Calculated properties

Task: estimate the DFT-r2SCAN result for Al2GaN4Sc [P4mm] (at 2 GPa) (remark: without LO-TO splitting).
Answer: highest zone-center phonon frequency 781 cm⁻¹